## gaseous BCl(OH2), name: aquachloroboron
binary-encounter-Bethe (BEB) theory on G0W0 levels//ωB97X-D3(BJ) results
remark: not checked against measurements
E(σ_max) for electron-impact ionization: 76 eV

## gaseous SiMe2(OSiH3), name: dimethyl(siloxo)silicon
binary-encounter-Bethe (BEB) theory on G0W0 levels//ωB97X-D3(BJ) results
remark: not checked against measurements
E(σ_max) for electron-impact ionization: 70 eV

## gaseous AlH(nBu), name: butylhydridoaluminium
binary-encounter-Bethe (BEB) theory on G0W0 levels//ωB97X-D3(BJ) results
remark: not checked against measurements
E(σ_max) for electron-impact ionization: 65 eV

## gaseous MePO3H2, name: methylphosphonic acid
binary-encounter-Bethe (BEB) theory on G0W0 levels//ωB97X-D3(BJ) results
remark: not checked against measurements
E(σ_max) for electron-impact ionization: 88 eV

## gaseous Sn(acac), name: (acetylacetonato)tin
binary-encounter-Bethe (BEB) theory on G0W0 levels//ωB97X-D3(BJ) results
remark: not checked against measurements
E(σ_max) for electron-impact ionization: 71 eV

## gaseous AlH(NHMe), name: hydrido(methylamido)aluminium
binary-encounter-Bethe (BEB) theory on G0W0 levels//ωB97X-D3(BJ) results
remark: not checked against measurements
E(σ_max) for electron-impact ionization: 64 eV

## gaseous SO(OH), name: hydroxooxosulfur
binary-encounter-Bethe (BEB) theory on G0W0 levels//ωB97X-D3(BJ) results
remark: not checked against measurements
E(σ_max) for electron-impact ionization: 88 eV

## gaseous BCl2(SMe), name: dichloro(methanethiolato)borane
binary-encounter-Bethe (BEB) theory on G0W0 levels//ωB97X-D3(BJ) results
remark: not checked against measurements
E(σ_max) for electron-impact ionization: 68 eV